{"compound": "zinc blende gallium arsenide", "space_group": "No. 216", "system": "Ga vacancy defect (VGa), spin state with total moment 3 μB for defect charge 0 and 2 μB for defect charge -1", "method": "DD-r2SCAN + one-dimensional multiphonon theory with HSE06 coupling", "remark": "the spin is unsure; the carrier changes its orbital on the way; from an extrapolated curve; near or past the s-wave limit, so it only shows fast capture; such values missed their lab check badly, and real capture can be far faster", "direct multiphonon capture cross-section at 300 K (hole capture at charge -1) [cm²]": 6.1e-13}